Formula & Space group & System & observed & Method & Remark & Result \\
\hline
Ru & R-3m & (0001) surface, 10.7 Å film & Ru (P63/mmc): work function = 5.52 eV (single crystal, (0001) face, photoemission) & PBEsol & - & work function Φ 5.14 eV \\
ordered Cu2Zn0.5Cd0.5GeSSe3 & Cm & - & - & HLE17 & - & average electron effective mass 0.13 mₑ \\
EuRhSi3 (europium rhodium silicide) & I4mm & - & - & HSE06 & doubtful: it includes the strain energy of another functional's geometry & formation enthalpy -0.73 eV atom⁻¹ \\
clausthalite (PbSe) & - & Gd substitutional on Pb (Gd(Pb)), 1/16 substitution & - & HSE06 & doubtful & largest single-site spin moment (m_max) 6.882 μB \\
H2FePO5 & C2/c & N substitutional on O (N(O)) (next to 2 H), 10% N substitution & - & LDA & not the ground state & calculated HOMO-LUMO energy gap ΔE_HL 0.000 eV \\
Rh3Pt7 intermetallic & - & (100) slab, t_film ≈ 14 Å, surface ∥ parent {110}_cubic, outermost Pt → Pd & - & PBEsol & - & mean nearest-neighbor separation 2.672 angstrom; thickness d from the bottommost to the topmost atom 12.19 angstrom; nearest-neighbor distance between a substituted site and the rest of the film 2.670 angstrom \\
Nb2MoSi2 & P4/mbm & - & - & AM05 & - & formation enthalpy -0.65 eV atom⁻¹ \\
defect chalcopyrite CdAl2S4 & I-4 & Zn substituting for Al (site 2 of 2), 1 in 10 & - & SevenNet-0+D3(BJ) (machine-learned potential) & - & energy of substitution 1.76 eV \\